Calculated properties

According to r2SCAN, the (11-23) surface of NiHf6Te8 (R-3) (no spin) has a surface energy of 0.34 J/m2. At the r2SCAN level, the (211) surface of L12 NiPt3 (Pm-3m) shows a surface energy of 1.99 J/m2. At the r2SCAN+rVV10 level, a CaSrN(201) slab (C2/m) shows a surface energy of 0.56 J/m2. According to r2SCAN, a Fe16Rb4GeTe19(22-1) slab (C2) has a surface energy of 0.37 J/m2. At the r2SCAN level, a WAcN3(10-10) slab (R3m) (remark: may be polar) shows a surface energy of 1.48 J/m2. According to r2SCAN+rVV10, a Cd3Cs2S4(010) slab (Ccce) (remark: may be polar) has a surface energy of 1.00 J/m2. According to r2SCAN, a NiAs-type BaO(11-24) slab has a surface energy of 0.53 J/m2. According to r2SCAN+rVV10, a Sn2RuH6(311) slab (Fm-3m) has a surface energy of 0.05 J/m2. According to r2SCAN, the (221) surface of Ho3Pt2 (P4/mbm) has a surface energy of 1.22 J/m2. According to r2SCAN, the (10-10) surface of BiBeO(PO4) (P31) has a surface energy of 0.69 J/m2. At the r2SCAN level, the (100) surface of TiNbAl2 (Amm2) shows a surface energy of 2.07 J/m2. According to r2SCAN+rVV10, a La2CsSbTe2(01-13) slab (P-3m1) has a surface energy of 0.47 J/m2. According to r2SCAN, a Zr5Si3C(20-21) slab (P6_3/mcm) has a surface energy of 2.16 J/m2. At the r2SCAN level, an AlZr2Si3(102) slab (Amm2) shows a surface energy of 1.67 J/m2. At the r2SCAN level, a Mn6Ca3NaO16(110) slab (Cm) shows a surface energy of 0.98 J/m2. At the r2SCAN level, a GaCo3(10-10) slab (P6_3/mmc) shows a surface energy of 1.43 J/m2. At the r2SCAN level, a Mo3Zn2O8(01-18) slab (R-3m) (remark: perhaps lowered by a distortion) shows a surface energy of 1.44 J/m2. At the r2SCAN level, an In2Sc3Ag2Li3O10(10-13) slab (P-3m1) shows a surface energy of 1.06 J/m2. According to r2SCAN, the (201) surface of NaAgGa2O4 (P21) has a surface energy of 1.10 J/m2. At the r2SCAN level, a L21 Zn2AuAg(331) slab shows a surface energy of 1.01 J/m2. At the r2SCAN level, a LaGeSe(103) slab (P4/nmm) shows a surface energy of 0.37 J/m2. According to PBEsol, a NiAcC2(102) slab (Amm2) (spin polarisation off) has a surface energy of 1.15 J/m2. According to r2SCAN+rVV10, an AgSr3AsTe2(10-12) slab (P6_3/mmc) has a surface energy of 0.82 J/m2. At the r2SCAN level, the (001) surface of AgCu4ZnO8 (I-4m2) shows a surface energy of 0.96 J/m2.